With r²SCAN+U, we obtain for Ba3CaMo2O9 (space group C2) a net magnetic moment μ of 0.0 μB per atom.

Calculations on Mn2Pt9Ga (space group P4/mmm) with DFT (r2SCAN) yield a net magnetic moment μ of 0.8 μB per atom.

Calculations on VCr2 (space group I4/mmm) with DFT (r2SCAN) yield a net magnetic moment μ of 0.0 μB per atom.

Calculations on NaAmGeO4 (space group Pnma) with DFT (r2SCAN) yield a net magnetic moment μ of 0.9 μB per atom.

With DFT (r2SCAN), we obtain for V2Ni8As (space group C2/m) a net magnetic moment μ of 0.0 μB per atom.

Calculations on BiMnRhO6 (space group P42nm) with r²SCAN+U yield a net magnetic moment μ of 0.3 μB per atom.

Calculations on Y2MnCoSi2 (space group P-4m2) with DFT (r2SCAN) yield a net magnetic moment μ of 0.4 μB per atom.

Calculations on K3LiNp2O6 (space group C2/m) with DFT (r2SCAN) yield a net magnetic moment μ of 0.0 μB per atom.